Sc2IrCo in P4/mmm, substitutional Mg on the Sc site, 1 in 16 by DFT (r2SCAN) => mean density of states in a window of roughly ±0.4 eV centred on E_F 0.451 states/eV per atom, spin polarization around the Fermi energy -13.19 %, total spin moment per cell 2.612 Bohr magnetons, maximum atom-resolved spin moment 1.211 Bohr magnetons